Simulation summary

When the reaction O-[C4H12NSi]* + AlMe3 → O-AlMe2* + [C4H12NSi]Me (AlMe3 = trimethylaluminium) at a full inhibitor layer of bis(dimethylamino)dimethylsilane (bound by SiMe2(NMe2)2 + H* → SiC4H12N* + C2H7N; 2.1 per nm²), less one molecule per cell, on a-SiO$_2$ (4.1 OH/nm²) (supercell area of 1.45 nm²) is calculated with r2SCAN+rVV10 (remark: not checked against measurements; one patch of a glass that a learned potential made; the reference layer relaxed to a lower form; the slab has a lower form), the transition-state energy relative to the separated reactants is 0.90 eV, the ΔE‡ (from the adsorbed state) is 2.09 eV, the final-state energy with products adsorbed, relative to reactants at infinite separation is -0.82 eV and the reaction energy from the separated reactants to the separated products is 0.17 eV.

We ran RPBE//r2SCAN+rVV10 on the reaction Ru(C6H6)(chd) → Ru(chd)* + C6H6* (Ru(C6H6)(chd) = (benzene)(1,3-cyclohexadiene)ruthenium) on bare Co(0001) (0.84 nm² cell) (remark: r2SCAN+rVV10 missed its lab check on barriers; a higher saddle may lie on the way; crowded by its periodic images; the saddle may be that of another motion) and found that its transition-state energy relative to the separated reactants is 1.14 eV.

We ran r2SCAN+rVV10 on the reaction MoOF4 → MoOF3* + F* at a full inhibitor layer of aniline (bound by aniline → C6H6N* + ½ H2; 2.6 per nm²), less one molecule per cell, on bare Mo(110) (1.54 nm² cell) (remark: not checked against measurements; from a constrained structure, not a true saddle) and found that its transition-state energy relative to the separated reactants is -5.06 eV.

We ran r2SCAN+rVV10 on the reaction [C2H2N3]* + HfCl4 → Cl* + [C2H2N3]HfCl3* at a full inhibitor layer of 1,2,4-triazole (bound by triazole → C2H2N3* + ½ H2; 5.4 per nm²) on Cu(111) (clean surface) (supercell area of 1.48 nm²) (remark: not checked against measurements; the top may be a constrained point on the way into the layer) and found that its transition-state energy relative to the separated reactants is -0.49 eV.

We ran r2SCAN+rVV10 on the reaction O-H* + Ru(EtCp)2 → O-Ru(EtCp)* + EtCpH (Ru(EtCp)2 = bis(ethylcyclopentadienyl)ruthenium) at a full inhibitor layer of (dimethylamino)trimethylsilane (bound by SiMe3(NMe2) + H* → SiC3H9* + C2H7N; 3.0 per nm²), less one molecule per cell, on hydroxylated monoclinic ZrO2(-111), with 4.5 bridging OH per nm² (1.33 nm² cell) (remark: not checked against measurements) and found that its transition-state energy relative to the separated reactants is 2.13 eV, its ΔE‡ (from the adsorbed state) is 3.18 eV, its ΔE$_{TS}$, inhibited minus uninhibited surface, each at its best site is 1.34 eV, its final-state energy with products adsorbed, relative to reactants at infinite separation is 1.48 eV and its reaction energy from the separated reactants to the separated products is 1.15 eV.

When the reaction Hf(MeCp)2Me(OMe) → C14H19HfO* + H* (by C-H scission; Hf(MeCp)2Me(OMe) = methoxo(methyl)bis(methylcyclopentadienyl)hafnium) at a full inhibitor layer of acetylacetone (enol) (bound by Hacac → C5H7O2* + ½ H2; 2.5 per nm²) on Ru(0001) (clean surface) (supercell area of 1.57 nm²) is calculated with r2SCAN+rVV10 (remark: not checked against measurements), the transition-state energy relative to the separated reactants is 0.70 eV, the ΔE‡ (from the adsorbed state) is 1.71 eV, the ΔE$_{TS}$, inhibited minus uninhibited surface, each at its best site is 3.03 eV and the final-state energy with products adsorbed, relative to reactants at infinite separation is 0.42 eV.

When the reaction O-H* + MoF6 → O-MoF5* + HF at a full inhibitor layer of ethanol (bound by EtOH + OH* → C2H5O* + H2O; 5.4 per nm²), less one molecule per cell, on a-Al$_2$O$_3$ (7.2 OH/nm²) (supercell area of 1.11 nm²) is calculated with r2SCAN+rVV10 (remark: not checked against measurements; one patch of a glass that a learned potential made; the slab has a lower form), the transition-state energy relative to the separated reactants is 0.32 eV, the ΔE‡ (from the adsorbed state) is 1.18 eV, the ΔE$_{TS}$, inhibited minus uninhibited surface, each at its best site is 1.57 eV, the final-state energy with products adsorbed, relative to reactants at infinite separation is -0.63 eV and the reaction energy from the separated reactants to the separated products is -0.50 eV.

When the reaction Ru(tmm)(CO)3 → Ru(tmm)(CO)2* + CO* (Ru(tmm)(CO)3 = tricarbonyl(trimethylenemethane)ruthenium) at a full inhibitor layer of aniline (bound by aniline → C6H6N* + H*; 2.7 per nm²) on adsorbate-free (010) face of NiSi (Miller indices referred to the Pnma cell with b shortest) (supercell area of 1.13 nm²) is calculated with rev-vdW-DF2//r2SCAN+rVV10 (remark: not checked against measurements; from a constrained structure, not a true saddle; the slab has a lower form), the transition-state energy relative to the separated reactants is 0.62 eV, the ΔE‡ (from the adsorbed state) is 1.29 eV and the ΔE$_{TS}$, inhibited minus uninhibited surface, each at its best site is 1.77 eV.

When the reaction [CH3S]* + HfCp(NMe2)3 → NMe2* + [CH3S]Hf(C5H5)(NMe2)2 (HfCp(NMe2)3 = (cyclopentadienyl)tris(dimethylamido)hafnium) at a full inhibitor layer of methanethiol (bound by MeSH → CH3S* + ½ H2; 8.1 per nm²), less one molecule per cell, on W(110) (clean surface) (supercell area of 1.48 nm²) is calculated with r2SCAN+rVV10 (remark: not checked against measurements; from a constrained structure, not a true saddle; the reference layer relaxed to a lower form), the transition-state energy relative to the separated reactants is 4.49 eV and the ΔE‡ (from the adsorbed state) is 5.22 eV.

We ran HSE06-D3(BJ)//r2SCAN+rVV10 on the reaction O-[C3H9Si]* + Hf(NMe2)4 → O-Hf(NMe2)3* + [C3H9Si]NMe2 (Hf(NMe2)4 = tetrakis(dimethylamido)hafnium) at a full inhibitor layer of (diethylamino)trimethylsilane (bound by SiMe3(NEt2) + H* → SiC3H9* + C4H11N; 2.5 per nm²) on a-HfO$_2$ (6.7 OH/nm²) (supercell area of 1.19 nm²) (remark: not checked against measurements; an unconfirmed saddle; one patch of a glass that a learned potential made; other bonds change too) and found that its transition-state energy relative to the separated reactants is 0.89 eV and its ΔE‡ (from the adsorbed state) is 1.89 eV.

When the reaction Si-Si + NH3 → Si-NH2 + H-Si of one molecule with one Si-Si bond in amorphous Si$_{44}$O$_{66}$ cell representing SiOₓ at x = 1.5 (at one 2.34 Å bond picked as typical, with the attacked Si bonded to 2 O and 2 Si, and the leaving Si to 4 Si at angles of 96°, 97° and 104° to the bond) is calculated with rev-vdW-DF2 on r2SCAN+rVV10 geometries (remark: barely checked against measurements; the glass is a bond-switching model; probably about 0.2 eV too low, to judge by coupled cluster on molecules; the highest of 2 saddles), the E(TS) − E(free molecule) − E(empty glass) is 2.58 eV.

We ran ωB97M-V//r2SCAN+rVV10 on the reaction [C2H2N3]* + HfCp(NMe2)3 → NMe2* + [C2H2N3]Hf(C5H5)(NMe2)2 (HfCp(NMe2)3 = (cyclopentadienyl)tris(dimethylamido)hafnium) at a full inhibitor layer of 1,2,4-triazole (bound by triazole + NH2* → C2H2N3* + NH3; 3.4 per nm²) on amorphous Si3N4 with 4.3 NH2 and 4.3 NH per nm² (1.16 nm² cell) (remark: not checked against measurements; from a constrained structure, not a true saddle; its edge-sharing tetrahedra may be unusually reactive; one patch of a glass that a learned potential made; the slab has a lower form) and found that its transition-state energy relative to the separated reactants is -0.06 eV and its ΔE‡ (from the adsorbed state) is 0.93 eV.

When the reaction O-[C3H9Si]* + MoO2Cl2 → O-MoOCl2(O[C3H9Si])* at a full inhibitor layer of (dimethylamino)trimethylsilane (bound by SiMe3(NMe2) + H* → SiC3H9* + C2H7N; 2.7 per nm²) on amorphous MoO$_3$ slab with a surface OH density of 4.1 per nm², modeling the native oxide on molybdenum (supercell area of 1.46 nm²) is calculated with rev-vdW-DF2//r2SCAN+rVV10 (remark: not checked against measurements; from a constrained structure, not a true saddle; one patch of a glass that a learned potential made), the transition-state energy relative to the separated reactants is 0.66 eV and the ΔE‡ (from the adsorbed state) is 0.94 eV.

When the reaction [C2H5O]* + MoCl5 → Cl* + [C2H5O]MoCl4 at a full inhibitor layer of ethanol (bound by EtOH + OH* → C2H5O* + H2O; 4.7 per nm²), less one molecule per cell, on a-Ta$_2$O$_5$ (4.7 OH/nm²) (supercell area of 1.27 nm²) is calculated with HSE06-D3(BJ)//r2SCAN+rVV10 (remark: not checked against measurements; from a constrained structure, not a true saddle; one patch of a glass that a learned potential made; the slab has a lower form; the top may be a constrained point on the way into the layer), the transition-state energy relative to the separated reactants is -0.54 eV.

We ran r2SCAN+rVV10 on the reaction Si-Si + NH3 → Si-NH2 + H-Si of one molecule with one Si-Si bond in hydrogenated amorphous silicon carbide (SiC:H) with 42% H (modelled as Si40C44H60) (at one 2.39 Å bond picked for a low product, with the attacked Si bonded to 1 H, 2 C and 1 Si, and the leaving Si to 2 C and 2 Si at angles of 95°, 115° and 130° to the bond) (remark: barely checked against measurements; the glass is a bond-switching model; other bonds change too; probably about 0.2 eV too low, to judge by coupled cluster on molecules) and found that its E(TS) − E(free molecule) − E(empty glass) is 3.24 eV and its activation barrier ΔE‡ referenced to the molecule's most stable precursor state at the bond is 3.35 eV.

When the reaction MoO2Cl2 → MoOCl2* + O* on adsorbate-free (111) surface of CoSi$_2$ whose outermost trilayer is Si-Co-Si (supercell area of 1.10 nm²) is calculated with r2SCAN+rVV10 (remark: this method missed its lab check on barriers; a higher saddle may lie on the way; other bonds change too), the transition-state energy relative to the separated reactants is -2.46 eV.

We ran ωB97M-V//r2SCAN+rVV10 with a CCSD(T) cluster correction on the reaction Ge-H* + GeH4 → Ge-GeH3* + H2 on H-passivated Ge(100)-2×1 with each dimer atom bonded to one H (supercell area of 1.28 nm²) (remark: r2SCAN+rVV10 missed its lab check on barriers; other bonds change too) and found that its transition-state energy relative to the separated reactants is 2.09 eV.

We ran rev-vdW-DF2//r2SCAN+rVV10 on the reaction Hf(NMe2)4 → C8H23HfN4* + H* (by C-H scission; Hf(NMe2)4 = tetrakis(dimethylamido)hafnium) at a full inhibitor layer of bis(dimethylamino)dimethylsilane (bound by SiMe2(NMe2)2 → SiC6H17N2* + ½ H2; 1.2 per nm²), less one molecule per cell, on bare Pt(111) (1.67 nm² cell) (remark: not checked against measurements) and found that its transition-state energy relative to the separated reactants is -1.67 eV, its ΔE‡ (from the adsorbed state) is 0.98 eV, its ΔE$_{TS}$, inhibited minus uninhibited surface, each at its best site is 1.10 eV and its final-state energy with products adsorbed, relative to reactants at infinite separation is -2.72 eV.

When the reaction O-H* + HfCl4 → O-HfCl3* + HCl at a full inhibitor layer of 3-hexyne (bound by hexyne + H* → C6H11*; 2.8 per nm²), less one molecule per cell, on Cu2O(100) with 5.6 bridging OH per nm² (a model of copper's native oxide) (1.43 nm² cell) is calculated with r2SCAN+rVV10 (remark: not checked against measurements; an unconfirmed saddle; other bonds change too), the transition-state energy relative to the separated reactants is -1.21 eV, the ΔE‡ (from the adsorbed state) is 0.22 eV and the ΔE$_{TS}$, inhibited minus uninhibited surface, each at its best site is -0.28 eV.

When the reaction [C4H10N]* + Ru(tmm)(CO)3 → [C4H10N]Ru(tmm)(CO)2* + CO (Ru(tmm)(CO)3 = tricarbonyl(trimethylenemethane)ruthenium) at a full inhibitor layer of butylamine (bound by BuNH2 → C4H10N* + ½ H2; 5.6 per nm²), less one molecule per cell, on bare TiN(100) (1.78 nm² cell) is calculated with r2SCAN+rVV10 (remark: not checked against measurements; a higher saddle may lie on the way; a spectator ligand has slipped on or left its metal; an unconfirmed saddle), the transition-state energy relative to the separated reactants is 1.61 eV.

When the reaction Si-C + H2 → Si-H + H-C of one molecule with one Si-C bond in amorphous silicon oxycarbide with 9% C and no H (modelled as Si42C10O64) (mean over 3 typical bonds) is calculated with PBE0-D3(BJ) on r2SCAN+rVV10 geometries (remark: barely checked against measurements; the glass is a bond-switching model; probably about 0.2 eV too low, to judge by coupled cluster on molecules), the E(TS) − E(free molecule) − E(empty glass) is 3.04 eV and the activation barrier ΔE‡ referenced to the molecule's most stable precursor state at the bond is 2.57 eV.

We ran r2SCAN on r2SCAN+rVV10 geometries on the reaction Si-C + HCl → Si-Cl + H-C of one molecule with one Si-C bond in organosilicate glass (SiCOH) with CH2 as a quarter of its bridges (modelled as Si32C16O48H32) (at one 1.85 Å bond picked as typical, with the attacked Si bonded to 2 O and 2 C, and the leaving C to 2 H and 2 Si at angles of 110°, 110° and 111° to the bond) (remark: barely checked against measurements; the glass is a bond-switching model; probably about 0.2 eV too low, to judge by coupled cluster on molecules) and found that its E(TS) − E(free molecule) − E(empty glass) is 1.78 eV and its activation barrier ΔE‡ referenced to the molecule's most stable precursor state at the bond is 2.05 eV.

When the reaction [C4H9S]* + Ru(tmm)(CO)3 → [C4H9S]Ru(tmm)(CO)2* + CO (Ru(tmm)(CO)3 = tricarbonyl(trimethylenemethane)ruthenium) at a full inhibitor layer of butanethiol (bound by BuSH + OH* → C4H9S* + H2O; 2.7 per nm²) on amorphous TiO2 with 4.1 OH per nm² (1.46 nm² cell) is calculated with optB88-vdW//r2SCAN+rVV10 (remark: not checked against measurements; from a constrained structure, not a true saddle; one patch of a glass that a learned potential made), the transition-state energy relative to the separated reactants is 0.50 eV and the ΔE‡ (from the adsorbed state) is 1.45 eV.